α-cristobalite SiO2(101) terminated by 4.9 non-geminal single silanol groups per nm², reaction O-HfI3* + H2S → O-HfI2(SH)* + HI (co-reactant's ligand exchange; following O-H* + HfI4 → O-HfI3* + HI; the grafted Hf is bonded to one O and one OH of the surface), cell cross-section 1.63 nm² parallel to the surface
functional: RPBE//r2SCAN+rVV10
remark: not checked against measurements
adsorption energy before reaction (negative if bound): -0.19 eV
reaction energy (from the separated reactants to the separated products): 0.47 eV
reaction energy (from the separated reactants to the separated products, at the best site found): 0.32 eV
reaction energy (from the separated reactants to the adsorbed products, before desorption): 0.58 eV
desorption energy of the gaseous product: -0.12 eV

S occupying Si sites at the (011) twin plane in C54 TiSi2, 3.53 solutes/nm², a < b < c setting
functional: r2SCAN
remark: the solute's site lies off the boundary plane
shortest S-Ti distance: 2.46 Å
shortest S-Si distance: 2.58 Å
Bader charge of the S solute: -1.14 e
expansion normal to the boundary, relative to the clean one: 0.00 Å

vapor-phase conversion of AlCl3 to Al(CH3CH(CH3)O)Cl2 by protonolysis with CH3CH(CH3)OH (byproduct HCl)
functional: ωB97X-D3(BJ)
reaction entropy at 298 K and 1 bar: -24.2 J/(mol K)
zero-point contribution to the reaction enthalpy: -10.1 kJ/mol

W in #229, [1-10] step on the (110) surface, unreconstructed monatomic step, vicinal (9 9 -2) surface, terrace width 14.2 Å, W atom with coordination number 13 (cutoff 3.28 Å)
functional: PBEsol
outward displacement from the bulk site (normal to the vicinal surface): 0.09 Å
mean change in its bond lengths from the bulk: -0.4 %
centre of its occupied d states (relative to the Fermi level): -2.81 eV

gas-phase dissociation RhCp(CO)(NMe3)⁺ → Rh(CO)(NMe3) + Cp⁺
functional: ωB97M-V//ωB97X-D3(BJ)
remark: not checked against measurements
dissociation energy at 0 K: 5.27 eV

interstitial H in a non-crystalline In-Ga-Zn mixed oxide (In:Ga:Zn = 4:2:3 by moles of metal), electron chemical potential at the CBM, ½H2 as the reservoir
functional: r2SCAN
remark: a learned potential made the glass; not checked against measurements; some of its traps are shallow in r2SCAN, and may ionise in a larger cell
standard deviation over sites of the formation energy (charge -1): 0.38 eV

the reaction CHNCC* → CCNC* + H* on Al/Co-terminated CoAl(110)
functional: r2SCAN+rVV10//rev-vdW-DF2
remark: the same calculation in rev-vdW-DF2 missed its lab check; the energy of spin polarization is rev-vdW-DF2's; the program warned about an electronic state; the slab's lower magnetic state isn't used
activation barrier from the adsorbed reactant: 0.56 eV

Os in #194, unsupported nanowire of diameter 0.96 nm with its axis along [2-1-10], made, 14-atom repeat unit, axial transport at 300 K
functional: RPBE on rescaled r2SCAN geometries
remark: not checked against measurements; functionals differ widely on its moments
ballistic conductance: 15.7 G₀
ballistic conductance per cross-sectional area: 1.66 ×10¹⁵ S/m²
ratio to the bulk's ballistic conductance per area: 1.42
ratio to the bulk's conductivity (at the same constant relaxation time): 0.846